HISS predicts that silicon monotelluride (C2) ([100] axis strained by +1%, remaining dimensions unchanged) has a calculated bandgap energy of 0.96 eV. Measurements on unstrained SiTe (amorphous) find an optical gap of 1.24 eV (mobility edge to mobility edge transition, pump-probe reflectivity).
HSE06+D3(BJ) gives ordered Hf₀.₅Ti₀.₅PtS₄ (P2/m) (remark: doubtful: it includes the strain energy of another functional's geometry) a formation enthalpy of -1.02 eV per atom.
WC predicts that Au2CuIn4 (R-3m) (remark: doubtful: it includes the strain energy of another functional's geometry) has a formation enthalpy of -0.11 eV per atom.
DFT (r2SCAN) predicts that Co₆Sn₅Al (Cmmm) ((010) biaxial strain, ε = +2.4%) has a mean density of states in a window of roughly ±0.4 eV centred on E_F of 0.248 states/eV per atom, a DOS spin polarization near E_F of 16.53 %, a largest local magnetic moment (spin contribution) of 1.041 Bohr magnetons, a total energy per atom referenced to zero strain of 7.822 meV per atom and an average in-plane normal stress (+ tensile, − compressive) of 3.325 GPa.